First-principles data

Formula, Symmetry, Functional, "Mean ε2 over 800–2500 nm (interband only, no Drude term)"
hexagonal La₃Mg₂Pt₃, "P6₃/mcm, hexagonal", DFT-r2SCAN, 45
monoclinic Sr₂GaSbP, "P2₁/m, monoclinic", r2SCAN+rVV10, 3.8
orthorhombic ScZr₆Co₂, "Immm, orthorhombic", DFT-r2SCAN, 51
tetragonal YAgAuSi₂, "I-4m2, tetragonal", DFT-r2SCAN, 28
trigonal ScZr₃C₂S₂, "P3m1, trigonal", DFT-r2SCAN, 20
trigonal Ni₇Au₂, "P-31m, trigonal", DFT-r2SCAN, 38
hexagonal Zr₃NiPdAuAl₃, "P-6, hexagonal", DFT-r2SCAN, 43
monoclinic Ta₄BSe₅, "C2/m, monoclinic", DFT-r2SCAN, 8.1
orthorhombic Li₅Pd₆Sn, "Cmmm, orthorhombic", DFT-r2SCAN, 41
tetragonal Pd₈Sb, "I4/mmm, tetragonal", DFT-r2SCAN, 53
tetragonal Ta₅AlB₂, "I4/mcm, tetragonal", DFT-r2SCAN, 34
LaNb6Sn6, P6/mmm, DFT-r2SCAN, 42
tetragonal ScTiZn₂, "P4/mmm, tetragonal", DFT-r2SCAN, 21
Zn3In4, P6/mmm, DFT-r2SCAN, 87
tetragonal MgPd₉Bi₂, "P4/mmm, tetragonal", DFT-r2SCAN, 49
SrMgGe3, Cmcm, DFT-r2SCAN, 20